Formula, Symmetry, System, Functional, Result
YSiH, I41/amd, -, r²SCAN, ρ(300 K) 44.2 μΩ cm
Ca2Si, Fm-3m, temperature: 300, Boltzmann equation in r2SCAN, "avg. lattice thermal conductivity (LTC) at room temperature with the r2SCAN meta-GGA 9 W m⁻¹ K⁻¹; minimum over directions of the lattice thermal conductivity κ_l at room temperature from r2SCAN Boltzmann transport 8.99 W m⁻¹ K⁻¹; ratio of maximum to minimum directional lattice thermal conductivity at room temperature from the Boltzmann transport equation with the r2SCAN functional 1.00; average phonon linewidth-to-frequency ratio at room temperature from the Boltzmann transport equation with r2SCAN 2.1 %; off-diagonal fraction κ_OD/κ_L at room temperature (BTE, r2SCAN) 2 %"
LaIrP, P213, -, GGA-PBEsol, D_calc 9.81 g/cc; density of states at the Fermi level 0.47 per eV per atom
Ag2WS4, I-42m, -, r²SCAN, D_calc 4.91 g/cc; E_hull (compound itself excluded from the hull) 63 meV atom⁻¹; cohesive energy (E_coh) 4.03 eV per atom
ZrGeSb, Pnma, -, GGA-PBEsol, D_calc 7.63 g/cc; density of states at the Fermi level 0.43 per eV per atom
LiHgB3O6, C2/m, -, HSE, E_form -2.09 eV per atom
Th3PtCd5, P-62m, -, r²SCAN, V/N 25.0 Å³ per atom
Cs2TeSe3, Cm, -, HSE, calculated lowest direct bandgap 2.12 eV
HgSnI2, P-3m1, -, r2SCAN+rVV10, V/N 47.4 Å³ per atom
LiNb2S4, R-3m, -, r2SCAN+rVV10, E_form -1.40 eV per atom
MgHgO2, R-3m, -, r2SCAN+rVV10, conduction-band effective mass 0.46 m₀
TlBiMo2O8, I222, -, r²SCAN, E_form -1.86 eV per atom
InGaSe3, Cc, -, r²SCAN, net magnetization 0.00 μ_B/atom
AgAuZn2, Fm-3m, -, r²SCAN, solar absorptivity of a planar surface 17 %; plasmonic FOM (−Re ε/Im ε) at 633 nm 6.98; R(633 nm) 93 %; visible light transmission (VLT) at 10 nm film thickness 51 %
Li4La7Sb5O24, R3, -, r²SCAN, D_calc 6.47 g/cc; E_hull (compound itself excluded from the hull) 36 meV atom⁻¹; cohesive energy (E_coh) 5.55 eV per atom
BaMnAsF, P4/nmm, -, r2SCAN+rVV10, conduction-band effective mass 2.79 m₀